PBEsol run on α-cristobalite SiO2(101) with 4.9 single silanols per nm², band of the Si-O stretch of OH bonded to Ga and Si (one mode per cell) at the reacting site before the step Ga-O-H* + HfCl4 → Ga-O-HfCl3* + HCl (earlier: GaMe3 binds at O-H and loses Me as CH4, then H2O replaces the grafted group's Me with OH, releasing CH4 (twice)), 1.6 nm² cell (remark: such values missed their lab check in r2SCAN+rVV10; another conformer than in r2SCAN+rVV10) finished: wave number (harmonic) = 807 1/cm
rev-vdW-DF2 run on β-Si3N4(0001) with NH2 and NH coverages of 6.0 and 6.0 nm⁻², band of the Si-N stretch of NH2 bonded to Hf and Si (mixed with the motion of the slab's own bonds; 5 modes per cell) at the reacting site before the step N-HfCl3* + N2H4 → N-HfCl2(NHNH2)* + HCl (earlier: HfCl4 binds at N-H and loses Cl as HCl), 1.5 nm² cell (remark: such values missed their lab check in r2SCAN+rVV10) finished: harmonic band position averaged over modes with intensities as weights = 771 1/cm
PBEsol run on clean Mo(110), band of the Mo-C stretch of CH3 bonded to Mo and Si (mixed with the skeletal bend at Si bonded to three C and three Mo; one mode per cell) at the reacting site after the step SiHMe3 → SiMe3* + H*, 1.1 nm² cell (remark: such values missed their lab check in r2SCAN+rVV10; the product may have lower forms) finished: wave number (harmonic) = 333 1/cm
r2SCAN+rVV10 run on hydroxylated monoclinic HfO2(-111), with 2.3 terminal OH and 2.3 bridging OH per nm², band of the Hf-O stretch of O bonded to Hf and Si (mixed with the antisymmetric Hf-O stretch of O bonded to three Hf and Si; one mode per cell) at the reacting site after the step O-H* + Si2Cl6 → O-Si(SiCl3)Cl2* + HCl (SiCl3 = trichlorosilyl), 1.3 nm² cell (remark: such values missed their lab check in r2SCAN+rVV10; the product may have lower forms) finished: wave number (harmonic) = 619 1/cm, harmonic frequency of the deuterated isotopologue (D replacing H) = 621 1/cm
PBEsol run on amorphous InGaZnO4 with 6.9 OH/nm², band of the torsion of OH bonded to Ga (one mode per cell) at the reacting site before the step O-H* + WF6 → O-WF5* + HF, 1.2 nm² cell (remark: such values missed their lab check in r2SCAN+rVV10; one small patch, and a learned potential made the glass) finished: wave number (harmonic) = 576 1/cm
PBEsol at r2SCAN's lattice run on diamond cubic silicon (space group Fd-3m), complex of Al at a substitutional site and N at a substitutional site, charge -1, Cs symmetry, local vibrational mode: the highest of 2 finished: harmonic vibrational frequency (64-site supercell, single k-point) = 682 1/cm
r²SCAN run on wurtzite GaN (space group P63mc), B on Ga's site next to Li on Ga's site, charge -1, C1 symmetry, local vibrational mode: the highest of 9 (remark: may lie within the host's longitudinal optical band) finished: wave number within the harmonic approximation = 783 1/cm, harmonic vibrational frequency with the defect's ¹¹B replaced by ¹⁰B = 802 1/cm